Simulation summary

PtPd12In3 [P4/mmm], Ag substituting for In (site 1 of 2), 1 in 6 by DFT (r2SCAN) -> substitution energy 1.86 eV
Pd8As2P(100) [C2/m, monoclinic], t_film = 20.2 Å by hybrid DFT (HSE06) -> average DOS within approximately ±0.2 eV of the Fermi level 0.293 states/eV per atom